DFT results

| Formula | System | Method | H-Cl distance (forming bond) [Å] | H-Cl Mayer bond order (forming bond) |
|---|---|---|---|---|
| the transition state of the gas-phase protolysis GeCl3NH2 + NH3 → GeCl2(NH2)2 + HCl | singlet path | ωB97X-D3(BJ) | 1.73 | 0.42 |